Computed values

At the r2SCAN level, a neutral Zn-on-Mg antisite (site 2 of 3) in Mg3ZnO4 [C2/m] (32-atom cell) shows an average outward relaxation of the first-neighbor shell around the defect of 0.021 Å and a max. displacement of host atoms of 0.041 Å.
At the PET-MAD-S 1.6 (machine-learned potential) level, the (001) surface of KLiCu2Br4 [I222] (4.2 Å film) shows a surface energy per unit area of 0.11 J/m2.
According to HSE06+D3(BJ), a sheet of BaRh2F12 [P-1] (1 layer) has an E_vac − E_CBM of 8.33 eV.
At the PBEsol level, MgCu5 [C2/m, no. 12] (remark: without LO-TO splitting) shows a highest Γ-point phonon frequency of 327 cm⁻¹.
At the SevenNet-l3i5 (machine-learned potential) level, Nb3MoAl4 [I4mm] shows a G_VRH of 45.72 GPa, an aggregate Young's modulus Y (VRH) of 124.2 GPa, a maximum zone-centre phonon frequency ω_max of the modelled cell of 349.2 cm⁻¹, a mixing energy relative to MoAl and NbAl in the P4/nmm structure of -17.96 meV atom⁻¹, a polycrystalline Poisson's ratio ν (Hill average) of 0.359 and a longitudinal sound velocity vl (polycrystalline) of 5.862 km/s.
At the r2SCAN level, LaFeSi2 [Cmcm, no. 63] shows a D(E) averaged from about 0.2 eV below to about 0.2 eV above EF of 0.517 states/eV per atom.
At the TM level, Ge3Si3C2 [Pmm2] shows a calculated VBM–CBM gap of 0.00 eV.
At the MS-B86bl level, Sc4HfRu(110) [P4/mmm, no. 123] (4.5 Å film) shows an electron work function of 3.22 eV.
At the PBEsol level, Li(Mg) in SrMg2Rh2 [I4/mmm, no. 139] (1 in 10) shows a D(E) averaged from about 0.4 eV below to about 0.4 eV above EF of 0.689 states/eV per atom.
At the HSE06 level, neutral V(O) (site 6 of 6) in Cd3InAlO6 [R3m, no. 160] (33-atom cell) shows a calculated maximum gap around the Fermi energy of 1.250 eV and a calculated gap between the highest occupied and lowest unoccupied levels of 1.250 eV.
According to r2SCAN, neutral Si(In) in a sheet of InSiS3 (30-atom cell) has a net spin magnetization integrated over the cell of 1 μB and a largest on-site spin moment of 0.221 μB.
According to PBEsol, Ni(Cu) (site 3 of 9) in Pd2AgCu9Sn4 [Pm, no. 6] (1 in 18) has a D(E) averaged from about 0.4 eV below to about 0.4 eV above EF of 0.326 states/eV per atom.
According to HSE06, AlB2P3 [P3m1, no. 156] has a calculated maximum gap around the Fermi energy of 0.801 eV and a calculated gap between the highest occupied and lowest unoccupied levels of 0.801 eV.
According to HSE06, Hf(Sr) in tetragonal SrMoO4 (1 in 4) has a calculated maximum gap around the Fermi energy of 2.647 eV, a calculated gap between the highest occupied and lowest unoccupied levels of 1.065 eV, a net spin magnetization integrated over the cell of 2 μB and a largest on-site spin moment of 0.755 μB.
At the r2SCAN level, the (110) surface of Co2Pd2Ni [I4mm] (7.4 Å film) shows a net spin moment of 1.09 μ_B/atom.
At the r2SCAN level, a (110) film of PtZnIn (about 11 Å thick) shows an electron work function of 4.37 eV.